First-principles data

S diffusion along the coincidence interface of Ru(0001) with Si-terminated 3C-SiC(111), 4:3 heterointerface supercell, azimuthal angle 30°, misfit strain of 1.4% and 1.4% accommodated in SiC by RPBE (remark: the same calculation in r2SCAN missed its lab check; an idealized interface) -> diffusion barrier of the S_RuV_Ru pair along [2-1-10] 1.44 eV, diffusion barrier of the S_RuV_Ru pair along [01-10] 1.44 eV, S interstitial(cy) migration barrier along [2-1-10] 0.83 eV, S interstitial(cy) migration barrier along [01-10] 0.83 eV
boundary diffusion of S in hcp Ru along the (11-22)[1-100] symmetric tilt boundary by PBEsol (remark: the same calculation in r2SCAN missed its lab check) -> diffusion barrier of the S_RuV_Ru pair along [1-100] 2.38 eV, diffusion barrier of the S_RuV_Ru pair along [11-2-3] 1.98 eV, S interstitial(cy) migration barrier along [1-100] 2.72 eV, S interstitial(cy) migration barrier along [11-2-3] 2.06 eV